Calculated properties

At the r2SCAN+rVV10 level, a single Cl₂ molecule on freestanding graphene with a pore formed by removing one six-carbon ring and capping each of the 6 edge atoms with one H (at the equilibrium physisorption geometry) (remark: the molecule can also react with the sheet) shows a distance of its centre of mass from the sheet's mid-plane of 2.74 Å, a lateral distance of its centre of mass from the defect's centre of 0.20 Å, an acute angle between the molecule's axis and the sheet's normal of 56 degrees, a Bader charge of the molecule of -0.06 e, a shortest distance from the molecule's Cl to the sheet's C of 3.03 Å and a shortest distance from the molecule's Cl to the sheet's H of 2.68 Å.
According to r2SCAN+rVV10, a single H₂ molecule on freestanding monolayer h-BN with a pore formed by removing one N atom and its three neighbors and replacing the 6 edge atoms with O (saddle-point configuration for penetration) has a distance of its centre of mass from the sheet's mid-plane of 0.01 Å, a lateral distance of its centre of mass from the defect's centre of 0.05 Å, an acute angle between the molecule's axis and the sheet's normal of 79 degrees, a Bader charge of the molecule of 0.00 e, a shortest distance from the molecule's H to the sheet's O of 2.20 Å and a shortest distance from the molecule's H to the sheet's B of 2.64 Å.
According to r2SCAN+rVV10, one H2O molecule on free-standing pristine monolayer InSe (at the equilibrium physisorption geometry) has a distance of its centre of mass from the sheet's mid-plane of 5.28 Å, an angle between the line from the molecule's O to the mean of its H and the normal that points away from the sheet of 95 degrees, a Bader charge of the molecule of -0.01 e, a shortest distance from the molecule's H to the sheet's Se of 2.92 Å, a shortest distance from the molecule's O to the sheet's Se of 3.47 Å and a shortest distance from the molecule's O to the sheet's In of 3.85 Å.
At the r2SCAN+rVV10 level, a single CH₄ molecule on a pristine freestanding hexagonal SiO₂ bilayer (at the equilibrium physisorption geometry) shows a distance of its centre of mass from the sheet's mid-plane of 4.55 Å, a Bader charge of the molecule of 0.01 e, a shortest distance from the molecule's H to the sheet's O of 2.92 Å, a longest C-H bond length in the molecule of 1.090 Å, a largest displacement of an atom of the sheet of 0.02 Å and a net spin moment of 0.00 μB.